Computed values

Zr4CN3 in P-3m1, No. 164; HSE06 (remark: doubtful: it includes the strain energy of another functional's geometry); formation energy from the elements: -1.56 eV per atom
BiSnAg2Te4 in P2/m, No. 10, neutral point defect V_Sn, 32 atoms per supercell; r2SCAN; average outward displacement of the defect's nearest neighbors: 0.167 Å; max. displacement of host atoms: 0.250 Å
CrSCl (chromium thiochloride) in Pmmn, No. 59, nanosheet, 1 monolayer; HLE17; IP: 8.60 eV
HfRhNiSn in F-43m, neutral Ni-on-Sn antisite, 32-atom cell, from the pure elements; r2SCAN; defect formation enthalpy ΔHf: 1.16 eV
ZnTiZrSi in F222, No. 22; AM05; density of electronic states g(E) within roughly 0.4 eV on either side of the Fermi level: 0.677 states/eV per atom
Nb4N5 (110) in I4/m, No. 87, slab thickness = 14.5 Å; HSE06; theoretical energy gap: 0.00 eV
Zn4MoZr in F-43m, No. 216, point defect Mn_Mo, 1 out of 4; HSE06 (remark: doubtful); cell spin magnetic moment: 4.524 Bohr magnetons
CuAu3 in P63/mmc, No. 194; SevenNet-l3i5 (machine-learned potential); formation energy from the elements: -0.01 eV per atom [measured: CuAu3 (phase not stated): formation enthalpy -16.1 kJ/mol, or -0.0417 eV/atom (298 K)]